Compound, Space group, Case, Method, Remark, Result
AlNi, Pm-3m, "anti-phase boundary on the (110) plane, R = 1/2[1-11], after in-plane translation from the ideal configuration, in-plane biaxial strain ε = +2%", RPBE on r2SCAN geometries, the same calculation in r2SCAN missed its lab check, fault energy 435 mJ/m²
amorphous InGaZnO4 (cooled at 270 K/ps), -, "In atom (neighbours O at 2.12, 2.14, 2.16, 2.17 and 2.17 Å; nearest metal In at 3.02 Å), defect-free, quenched sample 2", r²SCAN, not checked against measurements; a learned potential made the glass, initial-state In 1s binding-energy shift (relative to its element's mean in the defect-free film) 0.25 eV